freestanding (001)-oriented ZrO2 thin film 6 cation layers thick, cut from the ferroelectric orthorhombic Pca2_1 phase, polar axis c, 1×2 cell, with 2 × (OH⁻ added on the positive face and H⁺ added on the negative face), doped with 2 Y for Zr and 1 O vacancy per 53 Å² cell, dopants in the outermost cation layer at the polarization's positive face / one-shot HSE06 on r²SCAN+rVV10 orbitals and geometries (remark: not checked against measurements; includes a lasting rearrangement of the host) / energy to dissolve bixbyite Y2O3 in the host and precipitate monoclinic ZrO2: -0.231 eV per Y
free-standing wurtzite (P6_3mc) AlN(10-10) slab with 6 cation layers, 3×2 cell, bare, doped with 1 Y for Al per 92 Å² cell, dopants in the middle layers / LDA on r²SCAN+rVV10 geometries (remark: not checked against measurements) / solution energy (taking up rock-salt YN and giving off wurtzite AlN): 1.923 eV per Y / magnitude of the doping-induced change in the vacuum-level step: 0.07 eV